[r2SCAN+rVV10] Si(110), with one H on each top Si atom, after replacing 4.8 H per nm² by Cl, 1.25 nm² cell (remark: from a provisional projection): back-bond strength as mean ICOHP before modification, Si–Si bonds that stay intact at surface Si bonding to 1 added Cl = -5.56 eV, post-modification mean ICOHP of surviving Si-Si back bonds at surface Si bonded to 1 added Cl = -5.59 eV
[r2SCAN+rVV10] rearranged NH2/NH-terminated amorphous Si3N4 after adsorption of 3.4 HF/nm², surface unit cell of 1.16 nm² (remark: a rebuilt layer, which a real surface needn't reach; from a provisional projection; one patch of a glass that a learned potential made): mean ICOHP in the starting surface of the nitrogen–silicon back bonds that remain intact, surface N subsequently bonded to 1 added H = -8.14 eV, ICOHP_avg,after of retained N–Si back bonds for surface N coordinated by 1 added H = -8.37 eV